With r2SCAN+D4, we obtain for β-quartz SiO2 (remark: doubtful) a direction-averaged hole mass mh (harmonic mean) of 2.756 m_e.
Calculations on ordered Cd0.5Zn0.5S0.5Se0.5 [Cm] with rSCAN yield a direction-averaged hole mass mh (harmonic mean) of 0.374 m_e.
Calculations on SnNaP [P63mc] ((10-10) in-plane biaxial strain of +3%) with PBE (remark: doubtful) yield a direction-averaged hole mass mh (harmonic mean) of 0.482 m_e.
Calculations on LiNbS3 [R-3] (-1.5% uniaxial strain along [1-100]) with WC yield a direction-averaged hole mass mh (harmonic mean) of 0.707 m_e.
Calculations on ordered SnS1.5Se0.5 [Pmc21] (+2.4% strain along [010], no Poisson relaxation) with LDA (remark: doubtful) yield a direction-averaged hole mass mh (harmonic mean) of 0.685 m_e.
With LDA, we obtain for MnMgS2 [C2/m] a direction-averaged hole mass mh (harmonic mean) of 0.586 m_e and a highest spin moment of any atom of 4.607 μB.
Calculations on Mg2Cd4SeTe5 [Pmm2] with GLLB-SC yield a direction-averaged hole mass mh (harmonic mean) of 0.325 m_e.
With PBE, we obtain for ordered ZnS0.6Se0.4 [R3m] a direction-averaged hole mass mh (harmonic mean) of 0.344 m_e.
Calculations on AgLaSeTe [P21/c] with WC yield a direction-averaged hole mass mh (harmonic mean) of 0.263 m_e.
Calculations on FeAsS [P21/c] (-2% biaxial strain in the (100) plane) with optB88-vdW (remark: doubtful) yield a direction-averaged hole mass mh (harmonic mean) of 1.347 m_e.
Calculations on CdSnO3 [C2/m] (-2.4% uniaxial strain along [010]) with r2SCAN (remark: doubtful) yield a direction-averaged hole mass mh (harmonic mean) of 1.423 m_e.
With PBEsol, we obtain for beta-Si3N4 ((0001) in-plane biaxial strain of +2.25%) (remark: doubtful) a direction-averaged hole mass mh (harmonic mean) of 8.890 m_e.
Calculations on ZnPbSeTe [P3m1] (cell parameters taken from PbCdSeTe) with r2SCAN+rVV10 yield a direction-averaged hole mass mh (harmonic mean) of 0.512 m_e.
Calculations on CdPbCs2Cl6 [P4/mmm] ((001) in-plane biaxial strain of +0.5%) with PBEsol yield a direction-averaged hole mass mh (harmonic mean) of 0.249 m_e, a strain energy of 0.226 meV atom⁻¹ and a mean in-plane stress (negative in compression) of 0.312 GPa.
Calculations on CSi5N8 [R-3m] with GFN1-xTB (tight binding) (remark: doubtful) yield a direction-averaged hole mass mh (harmonic mean) of 4.336 m_e.
Calculations on ordered InGa0.5Al0.5O3 [P-6m2] (strained +4.5% in shear between [0001] and [11-20]) with PBE (remark: doubtful) yield a direction-averaged hole mass mh (harmonic mean) of 1.838 m_e.
With LDA, we obtain for Pb5S2Se3 [R-3m] (remark: doubtful: the gap is so narrow that the bands may be inverted) a direction-averaged hole mass mh (harmonic mean) of 0.086 m_e.
With PBEsol, we obtain for Ag5NS4Cl2 [Amm2] a direction-averaged hole mass mh (harmonic mean) of 0.784 m_e, an isotropic shear modulus μ (Hill approximation) of 13.94 GPa, an E_Hill of 38.96 GPa, a ν_VRH of 0.398 and a longitudinal sound velocity vl (polycrystalline) of 3.867 km/s.
With PBEsol, we obtain for Ga2BiLuO6 [P-3m1] a direction-averaged hole mass mh (harmonic mean) of 1.469 m_e.
With PBEsol+D3(BJ), we obtain for In2SrSe4 [Cccm] a direction-averaged hole mass mh (harmonic mean) of 0.674 m_e.
Calculations on ordered Na0.5Li0.5PSe2 [Cm] with PBEsol (remark: doubtful: the gap is so narrow that the bands may be inverted) yield a direction-averaged hole mass mh (harmonic mean) of 0.103 m_e.
With PBE+D3(BJ), we obtain for ordered W0.5Mo0.5O2 [P-6m2] ((0001) in-plane biaxial strain of -3%) a direction-averaged hole mass mh (harmonic mean) of 0.555 m_e and a mean in-plane stress (negative in compression) of -22.81 GPa.
With LDA, we obtain for ordered CsPbCl1.5Br1.5 [Pmmm] (uniaxial [010] strain of +2.4%) a direction-averaged hole mass mh (harmonic mean) of 0.158 m_e.
Calculations on ordered ScTa0.5Nb0.5O4 [Immm] with PBE yield a direction-averaged hole mass mh (harmonic mean) of 2.108 m_e.